Simulation summary

Calculations on a neutral Sr vacancy in Sr2NiMoO6 (I4/m) (Sr-rich) with r²SCAN+U yield a ΔE_f of 8.89 eV.